Computed values

Calculations on Cl diffusion along the (10-11)[1-210] symmetric tilt grain boundary in hcp Ru with RPBE (remark: the same calculation in r2SCAN missed its lab check) yield a diffusion barrier of the Cl_RuV_Ru pair along [1-210] of 2.38 eV, a diffusion barrier of the Cl_RuV_Ru pair along [10-1-2] of 2.84 eV, an E_m(Cl_i) along [1-210], interstitial or interstitialcy of 0.80 eV and an E_m(Cl_i) along [10-1-2], interstitial or interstitialcy of 2.54 eV.